DFT results

We ran LC-ωPBE-D3(BJ)/SMD//B3LYP-D4 on the aqueous cleavage of the Si-As bond of Si(OH)3-AsH2 (a cluster model of arsenic-doped silicon) by OH⁻ (3 further explicit waters, etchant at 1 mol/L, associative path) (remark: this method missed its lab check) and found that its Gibbs energy of the reactant complex relative to the separated reactants (25 °C) is -9.5 kJ/mol, its Gibbs energy of the first transition state relative to the separated reactants (Si-O forms and H transfer, 25 °C) is 47.9 kJ/mol, its Gibbs energy of the first intermediate relative to the separated reactants (adduct, 25 °C) is 11.7 kJ/mol, its Gibbs energy of the second intermediate relative to the separated reactants (with the bond broken and a new group on the center, 25 °C) is -32.5 kJ/mol, its Gibbs energy of the third transition state relative to the separated reactants (H transfer, 25 °C) is -16.0 kJ/mol and its Gibbs energy of the product complex relative to the separated reactants (25 °C) is -78.6 kJ/mol.
When a Ga atom (bonded to 4 O; 2.86 Å from the defect) at interstitial H (charge +1; as a hydroxyl; nearest metals Ga at 2.4 Å, In at 2.6 Å, Ga at 2.8 Å, Ga at 2.9 Å and Zn at 3.0 Å) in non-crystalline InGaZnO<sub>4</sub> is calculated with LAK on r2SCAN geometries (remark: such values missed their lab check; a learned potential made the glass; includes a lasting rearrangement of the glass), the quadrupole coupling C_Q of ⁷¹Ga is 24.5 MHz.
When Ba<sub>5</sub>Al<sub>5</sub>Sn (space group P-6m2) (DFT-r2SCAN optimised crystal structure) is calculated with HSE06, the ballistic conductance per area (across the (0001) plane) is 0.111 ×10¹⁵ S/m², the ballistic conductance per area (across the (10-10) plane) is 0.144 ×10¹⁵ S/m², the ballistic conductance per area (across the (11-20) plane) is 0.151 ×10¹⁵ S/m² and the ballistic conductance per area (across the (10-11) plane) is 0.152 ×10¹⁵ S/m².
We ran harmonic transition-state theory on RPBE//rev-vdW-DF2 on O<sub>3</sub>(a) → O<sub>2</sub>(a) + O(a) on the Rh(111) surface with a preadsorbed oxygen density of 6.0 atoms/nm² (1.01 nm² surface supercell) (remark: an adsorbed state may be short-lived; it may split as it lands) and found that its log10 of the forward rate constant in s⁻¹ (200 °C) is 12.6, its log10 of the forward rate constant in s⁻¹ (300 °C) is 12.7 and its log10 of the forward rate constant in s⁻¹ (400 °C) is 12.7.
When the etch step (*Si)2(*SiH)SiH + HF(g) + HF(g) → (*Si)2(*SiH)SiF + HF(g) + H2(g) (HF replacing H, with a second HF as the proton's relay) on Si(100)-(2×1), with one H on each dimer atom (1.18 nm² cell) is calculated with rev-vdW-DF2//r2SCAN+rVV10 (remark: r2SCAN+rVV10 missed its lab check on barriers), the activation barrier (from the adsorbed state) is 1.05 eV, the transition-state energy (relative to the separated reactants) is 0.57 eV and the reverse barrier (from the adsorbed products) is 1.94 eV.
When the As_Al defect 2.4 Å below the Al(111) surface is calculated with RPBE on rescaled rev-vdW-DF2 geometries (remark: the same calculation in rev-vdW-DF2 missed its lab check on pure metals), the substitution energy (As taken from gaseous AsH3 minus 3/2 H2, Al returned to solid Al) is 0.08 eV and the segregation energy (from the like site 4.7 Å deep, negative if this site is favored) is -0.08 eV.
When HCHO(a) → HCO(a) + H(a) on the (110) face of CsCl-prototype RuSi terminated by both Ru and Si is calculated with rev-vdW-DF2 (remark: this method missed its lab check), the activation barrier from the adsorbed reactant is 0.53 eV and the energy of the transition state relative to the gas-phase reactant is -0.43 eV.
When an m-Hf<sub>0.5</sub>Zr<sub>0.5</sub>O<sub>2</sub> (001) slab in vacuum (P21/c, 6 cation layers) (alternating Hf and Zr planes, 2 O adsorbed as peroxide on each surface per 27 Å² cell) is calculated with r2SCAN+rVV10 (remark: not checked against measurements; rough), the energy of a triplet state above the singlet is 3.0 eV.
We ran HISS on an O vacancy near the interface of monoclinic ZrO<sub>2</sub> with its (001) face on amorphous SiO<sub>2</sub> (d = 0.6 Å from interface 1 into a-SiO<sub>2</sub>, first shell 1 Si / 1 Zr) (remark: one site in one model; the same calculation in HSE06 missed its lab check) and found that its transition level above valence band of monoclinic ZrO2 (+2/0) is 4.88 eV and its transition level above valence band of monoclinic ZrO2 (0/-1) is 5.56 eV.
We ran r2SCAN on an In atom (bonded to 6 O; 3.87 Å from the defect) at an O vacancy (charge +2; the missing O was bonded to 1 In and 2 Ga; nearest metals Ga at 2.1 Å, In at 2.4 Å, Ga at 2.5 Å, Ga at 3.2 Å and Ga at 3.4 Å) in amorphous In-Ga-Zn oxide (In:Ga:Zn = 1:2:1) (remark: not checked against measurements; a learned potential made the glass; without the cell's charged background, about 0.2 eV higher per unit of positive charge; with the core hole its sign may differ) and found that its initial-state In 1s binding-energy shift (relative to its element's mean in the defect-free film) is 0.43 eV and its initial-state In 1s binding-energy shift (relative to the same atom without the defect) is 0.23 eV.
When an inhibitor layer of pyrrole (bound by pyrrole → C4H4N* + ½ H2) on pristine TiN(100) (1.78 nm² surface unit cell) is calculated with r2SCAN+rVV10 (remark: this method missed its lab check on layers' densities and losses), the saturation coverage (until sites run out or further molecules gain over 0.7 eV less than the first) is 3.9 molecules per nm².
When the reaction Al(CH2CHCH2)(CH3)* → Al(CH2CHCH2)* + CH3* on Al/Ir-terminated IrAl(110) is calculated with harmonic transition-state theory on optB88-vdW//rev-vdW-DF2 (remark: the same calculation in rev-vdW-DF2 missed its lab check on barriers; the saddle has no imaginary mode on a rigid slab), the log10 of the forward rate constant in s⁻¹ (200 °C) is 2.5, the log10 of the forward rate constant in s⁻¹ (300 °C) is 4.2, the log10 of the forward rate constant in s⁻¹ (400 °C) is 5.5 and the log10 of the backward rate constant in s⁻¹ (300 °C, per site at unit coverages) is 8.4.
When an In atom (bonded to 5 O; 3.06 Å from the defect) at interstitial H (charge +1; as a hydroxyl; nearest metals Ga at 2.4 Å, Ga at 2.5 Å, Ga at 2.6 Å, Ga at 2.6 Å and In at 2.7 Å) in amorphous multicomponent oxide with In, Ga and Zn cations in a mole ratio of 1:4:1 is calculated with r2SCAN (remark: not checked against measurements; a learned potential made the glass; without the cell's charged background, about 0.2 eV higher per unit of positive charge; with the core hole its sign may differ), the initial-state In 1s binding-energy shift (relative to its element's mean in the defect-free film) is -0.18 eV and the initial-state In 1s binding-energy shift (relative to the same atom without the defect) is 0.20 eV.
When gas-phase Si(CF<sub>3</sub>)Cl fragmentation yielding SiCl and CF<sub>3</sub> is calculated with r2SCAN-D4//ωB97X-D3(BJ) (remark: not checked against measurements), the bond dissociation energy at 0 K is 2.68 eV.
We ran r2SCAN + T-matrix and Boltzmann transport on Ga<sub>C</sub> in 4H-SiC (4H structure, defect on C_h with net charge +2 and 3 unpaired electrons, carrier scattering not included, 1e20 defects per cm³) (remark: this method missed its lab check on dopants that give free carriers; the defect's scattering is probably a little low; leaves out scattering by the defect's spin or reorientation) and found that its mean phonon-defect scattering rate (2 THz) is 0.84 ns⁻¹, its mean phonon-defect scattering rate (3 THz) is 9.8 ns⁻¹, its mean phonon-defect scattering rate (4 THz) is 420 ns⁻¹, its mean phonon-defect scattering rate (6 THz) is 59 ns⁻¹, its mean phonon-defect scattering rate (8 THz) is 110 ns⁻¹ and its mean phonon-defect scattering rate (12 THz) is 120 ns⁻¹.
When a C atom (bonded to 3 F and C; one of 2 alike) of intact adsorbed hexafluoroacetylacetone (enol) on bare (010) surface of NiSi (space group Pnma, b < a and b < c) (at a coverage of 0.89/nm²) is calculated with PBEsol ΔSCF on r2SCAN+rVV10 geometries (remark: not checked against measurements; the thin slab distorts; the surface is metastable, as it has a lower form), the core-level C 1s binding-energy shift (relative to C bonded to 3 F and C in gaseous Hhfac, 1.32, 1.34, 1.35 and 1.54 Å from its heavy neighbours, after adding the adsorbate-free surface's work function) is -2.18 eV.
When the surface reaction Al(CH<sub>3</sub>)<sub>3</sub>* + TiCl<sub>4</sub>* → Al(CH<sub>3</sub>)<sub>3</sub>Cl* + TiCl<sub>3</sub>* on the Al-terminated γ-TiAl(110) surface is calculated with optB88-vdW//rev-vdW-DF2 (remark: the same calculation in rev-vdW-DF2 missed its lab check; only an estimate, as no saddle converged; further bonds break past the saddle), the activation barrier from the separately adsorbed reactants is 1.32 eV.
When the reaction H2O* → OH* + H* on Ir(111) precovered with 9.7 O per nm² (1.03 nm² cell) is calculated with r2SCAN+rVV10//rev-vdW-DF2 (remark: the same calculation in rev-vdW-DF2 missed its lab check on clean surfaces' barriers; the layer rearranges into a higher form than its reference, and a lower one may exist; the search may have missed a lower arrangement of the layer), the activation barrier from the adsorbed reactant is 1.32 eV, the reverse activation barrier from the separately adsorbed products is 0.35 eV, the energy of the transition state relative to the gas-phase reactant is 0.78 eV and the energy of the transition state less that on the clean surface, both relative to the gas is 0.62 eV.
We ran r2SCAN on HSE06 geometries on Zn<sub>Al</sub> in sapphire (Al<sub>2</sub>O<sub>3</sub>) (charge +1, spin 1, about C3 symmetry, nucleus: Al with 6 O at 1.84 to 1.99 Å, 1.99 Å from the atom with the most spin) and found that its quadrupole coupling eQVzz/h of ²⁷Al is 3.81 MHz and its net spin on the atom (in its Voronoi cell) is -0.006 electrons.
We ran HSE06 on Li<sub>2</sub>Ni<sub>12</sub>P<sub>7</sub> (space group P-6) (DFT-r2SCAN optimised crystal structure) and found that its ballistic conductance per area (across the (0001) plane) is 0.519 ×10¹⁵ S/m², its ballistic conductance per area (across the (10-10) plane) is 0.301 ×10¹⁵ S/m², its ballistic conductance per area (across the (11-20) plane) is 0.302 ×10¹⁵ S/m² and its ballistic conductance per area (across the (10-11) plane) is 0.482 ×10¹⁵ S/m².
When an O vacancy holding one H in amorphous In-Ga-Zn oxide (In:Ga:Zn = 2:1:1) (charge -1, with H bonded to In at 1.79 Å, Zn at 1.88 Å, and 2.38 Å from the nearest O) is calculated with r2SCAN (remark: a learned potential made the glass; this method's wavenumbers just missed their lab check), the highest harmonic wavenumber of H is 1586 cm-1 and the Bader charge of H is -0.43 e.
When the reaction TaCp(CO)4(g) + 4 SiH3Cl(g) → TaSi2(s) + 2 SiH2Cl2(g) + 5/2 C2H4(g) + 4 CO(g) + 3/2 H2(g) is calculated with CCSD(T) with measured sublimation enthalpies and rev-vdW-DF2's formation energy of the solid, the reaction enthalpy at 298 K is 0.19 eV.
When Li diffusing by the vacancy mechanism in Cu (space group Fm-3m) (on the Cu sublattice, in a pair with one Cu vacancy) is calculated with r2SCAN, the Bader charge of Li (in the lowest state) is 0.84 e, the magnetic moment of Li (in the lowest state) is 0.0 μB, the relaxation volume (in the lowest state) is -2.6 Å³ and the shortest Li-Cu distance (in the lowest state) is 2.50 Å.
When a surface N atom (bonded to 2 H and 2 Hf; level with the surface's top heavy atom; one of 4 alike) of aminated monoclinic HfO2(001), with 3.8 bridging NH2 and 3.8 bridging OH per nm² is calculated with r2SCAN ΔSCF on r2SCAN+rVV10 geometries (remark: its lab check passed, but had no case like this; the surface is metastable, as it has a lower form), the core-level N 1s binding energy (from the vacuum level, calibrated to one measured line) is 402.16 eV.